formula	symmetry	functional	volume [A^3/atom]
Pt4IrRh5	P4/mmm	r²SCAN	14.4
Mn2LaSi3	Cmcm	r²SCAN	16.2
PuGdSe2	R-3m	r2SCAN+rVV10	24.8
SnRh4Si3	Pm	r²SCAN	15.0